{"formula": "Au2GaTi", "sg": "P4/mmm", "case": "neutral Au vacancy defect, 32 atoms/cell", "xc": "PBEsol+DMFT", "largest lasting magnetic moment of any d shell in the paramagnetic regime [μ_B]": 0.519, "highest instantaneous on-site magnetic moment of the d electrons [μ_B]": 1.700}
{"formula": "C3CrTaTi", "sg": "Cm", "case": "Mn atom occupying a Cr lattice site (site 2 of 2), 1 out of 4", "xc": "PBEsol+DMFT", "remark": "doubtful: the cells may differ in a second way, such as a distortion that only some of them made, so their differences needn't come from the stated change", "largest lasting magnetic moment of any d shell in the paramagnetic regime [μ_B]": 1.991}